DFT results

## a free-standing (010) film of 2 cation layers cut from monoclinic (P21/c) HfO2, bare
HSE06 on r²SCAN+rVV10 geometries results
remark: not checked against measurements; it may have no barrier to the lower form; only metastable
surface energy γ (mean of both faces): 2.17 J m⁻²
E_rel (reference: bulk monoclinic P21/c): 1783.2 meV per cation
magnitude of the vacuum-level step across the film: 0.01 eV

## a free-standing (011) film of 8 cation layers cut from polar orthorhombic (Pca21) ZrO2, polar axis c, with 1 × (Cl⁻ added on the positive face and H⁺ added on the negative face) per 38 Å² cell
PBEsol on r²SCAN+rVV10 geometries results
remark: not checked against measurements
surface energy γ (mean of both faces, relative to the crystal and free HCl at 0 K): 0.97 J m⁻²
energy above the monoclinic bulk (space group P21/c), with HCl referenced to the free molecule at 0 K: 339.9 meV per cation
ΔE_bulk of the parent phase relative to the m-phase (P21/c): 52.3 meV per cation

## free-standing (110) slab of monoclinic (P21/c) Hf0.5Zr0.5O2 with 5 cation layers, layered order with Hf and Zr each on every other plane, no surface passivation
LDA on r²SCAN+rVV10 geometries results
remark: not checked against measurements
surface energy γ (mean of both faces): 1.90 J m⁻²
E_rel (reference: bulk monoclinic P21/c): 903.8 meV per cation
ΔE_bulk of the parent phase relative to the m-phase (P21/c): 0.3 meV per cation
magnitude of the vacuum-level step across the film: 0.08 eV